Task: estimate the hybrid DFT (HSE06) result for CuO (copper monoxide) [#66].
Answer: theoretical energy gap 2.52 eV

Q: What does DFT (r2SCAN) give for La2NbO4 [I4/m]?
A: The atomic volume is 16.9 Å³ per atom.

Task: estimate the DFT (r2SCAN) result for ZrScY₂O₅N [#4].
Answer: magnetization M 0.00 μB per atom

Task: estimate the DFT (r2SCAN) result for In3N [P63/mcm].
Answer: heat of formation 0.22 eV atom⁻¹

Q: What does DFT (r2SCAN) give for ZnSrO [#57]?
A: The volumetric mass density is 5.66 g/cc, the energy relative to competing phases is 58 meV atom⁻¹, the cohesive energy (E_coh) is 3.97 eV atom⁻¹ and the DOS(E_F) is 0.09 per eV per atom.

Q: What does DFT (r2SCAN) give for SrSc2IrO6 [Pnma]?
A: The heat of formation is -2.76 eV atom⁻¹.

Q: What does r²SCAN+rVV10 give for Al₂Te₃ (dialuminum tritelluride) [#9] (spin-restricted)?
A: The atomic volume is 31.9 Å³ per atom.

Task: estimate the DFT (r2SCAN) result for Co₆B [#63].
Answer: heat of formation -0.06 eV atom⁻¹